First-principles data

r2SCAN gives UCr4C4 [I4/m] an atomic volume of 10.9 A^3/atom.
r2SCAN predicts that orthorhombic CuIn2 [Fddd, No. 70] has an electron occupation of the 3d subshell per copper atom of 9.7, an occupied Cu 3d band center relative to the Fermi level of -3.56 eV, an electron occupation of the 5s subshell per indium atom of 1.2, an occupied In 5s band center relative to the Fermi level of -5.21 eV, an electron occupation of the 5p subshell per indium atom of 2.0 and an occupied In 5p band center relative to the Fermi level of -3.77 eV.